orthorhombic WTaRe<sub>2</sub>Te<sub>8</sub> (Imm2) by SG4 (remark: doubtful: it includes the strain energy of another functional's geometry) → ΔH<sub>f</sub> -0.03 eV atom⁻¹
cubic CsNaMnH<sub>6</sub> (F-43m) by rSCAN (remark: doubtful: it includes the strain energy of another functional's geometry) → ΔH<sub>f</sub> -0.13 eV atom⁻¹
PbH3Cl (Cmc21) by LDA (remark: doubtful: it includes the strain energy of another functional's geometry) → ΔH<sub>f</sub> 0.04 eV atom⁻¹
tetragonal Ta<sub>2</sub>NbMo<sub>5</sub> (I4/mmm) by r2SCAN → ΔH<sub>f</sub> -0.16 eV atom⁻¹